DFT results

We ran r²SCAN on hexagonal Hf4AuZnN2 (space group P-6m2) and found that its DOS at the Fermi level (SOC included) is 0.41 per eV per atom.